First-principles data

According to LDA, a two-dimensional crystal of BiSrS2F (remark: doubtful: it includes the strain energy of another functional's geometry) has a formation energy of -1.91 eV/atom.
At the r2SCAN level, PbMg2SeTe2 (Imm2) shows a formation energy of -0.86 eV/atom.
At the PET-MAD-S 1.6 (machine-learned potential) level, Ga2InB2As5 (#119) shows a formation energy of -0.08 eV/atom.
According to PBE+D3(BJ), W3NbS7Se (#156) has a formation energy of -0.96 eV/atom.
At the PBE level, VTiHf2Se8 (#6) shows a formation energy of -0.90 eV/atom.
According to PET-OMat-S (machine-learned potential), MgPbSSe (#123) has a formation energy of -0.76 eV/atom.
According to rev-vdW-DF2, Ti2TaC2Si (#156) (remark: doubtful: it includes the strain energy of another functional's geometry) has a formation energy of -0.87 eV/atom.
At the PET-OMAD-S (machine-learned potential) level, Cd2SSe (#123) shows a formation energy of -0.49 eV/atom.
According to PET-OMat-S (machine-learned potential), ZrSiC2 (#160) has a formation energy of 0.03 eV/atom.
At the PET-OMat-S (machine-learned potential) level, InBPAs (Ima2) shows a formation energy of 0.13 eV/atom.
At the MACE-MPA-0 (machine-learned potential) level, BaTaNb2O6 (Amm2) shows a formation energy of -2.34 eV/atom.
According to SevenNet-l3i5 (machine-learned potential), TiCuSb (P63/mmc) has a formation energy of -0.20 eV/atom.
At the PBE level, Nb2BaP2O11 (#166) shows a formation energy of -2.67 eV/atom.
According to LDA, SnPtS4 (P-3m1) (remark: doubtful: it includes the strain energy of another functional's geometry) has a formation energy of -0.51 eV/atom.
At the PBE level, CdPbS2 (#156) shows a formation energy of -0.49 eV/atom.
According to PET-OMat-S (machine-learned potential), Zn6S3SeTe2 (#156) has a formation energy of -0.63 eV/atom.
At the PET-OMat-S (machine-learned potential) level, Hg8SeS4Te3 (#35) shows a formation energy of 0.15 eV/atom.
At the PET-MAD-S 1.6 (machine-learned potential) level, Nb5C2Ge2Sn (#160) shows a formation energy of 0.19 eV/atom.
At the LDA level, Hf3Si2 (#127) shows a formation energy of -0.87 eV/atom.
According to PBEsol, La2NiVO6 (P4/mmm) has a formation energy of -2.63 eV/atom.
According to PBE, TaMn3Li2O8 (#12) has a formation energy of -2.07 eV/atom.
According to PET-OMAD-S (machine-learned potential), Cd2PI (#156) has a formation energy of -0.24 eV/atom.
At the PBE+U level, Na4Ag2Mn3O6 (C2/c) shows a formation energy of -1.46 eV/atom.
According to PBE, Mn4Cr8Ge3Si (#166) has a formation energy of -0.03 eV/atom.
At the MACE-MPA-0 (machine-learned potential) level, Cu3PdAs2 (#115) shows a formation energy of -0.07 eV/atom.
According to PBEsol, Pr2SnGe2 (P4/mbm) has a formation energy of -0.75 eV/atom.
According to PBE+D3(BJ), BiLiSCl2 (#63) has a formation energy of -1.23 eV/atom.
According to r2SCAN, Cd3B2Si3C2 (#187) (remark: doubtful: it includes the strain energy of another functional's geometry) has a formation energy of 0.75 eV/atom.
At the LDA level, PdIrSi2 (#26) shows a formation energy of -0.72 eV/atom.
According to r2SCAN, Cr2NiS4 (#227) (remark: doubtful: it includes the strain energy of another functional's geometry) has a formation energy of -0.86 eV/atom.
According to PBE, ZnBeMg2Te4 (#160) has a formation energy of -0.59 eV/atom.
According to PBEsol, Tl3SbS3 (R3m) has a formation energy of -0.32 eV/atom.